DFT results

Crystal  Space group  Case  Functional  Remark  Result
MnIr2Ni6  P-1  (010) surface, 8.5 Å film  hybrid DFT (HSE06)  not the ground state  calculated band gap 0.00 eV
InSn3Bi(010) surface  P21/m  8.0 Å thick  hybrid DFT (HSE06)  doubtful: it includes the strain energy of another functional's geometry  surface energy 0.31 J/m2
Ba2SrMg(110) surface  P4mm  12.0 Å thick  r²SCAN+SOC  doubtful: it includes the strain energy of another functional's geometry  surface energy 0.37 J/m2
thortveitite-type scandium disilicate  -  neutral scandium vacancy, 33 atoms per supercell, pure elements as reference  DFT-PBEsol  -  defect formation energy 14.41 eV